Simulation summary

We ran GGA-PBEsol on TiPdAu [No. 67] ((2+2) SL) and found that its mean Pd–neighbor distance (10 nearest neighbors) is 2.751 Å.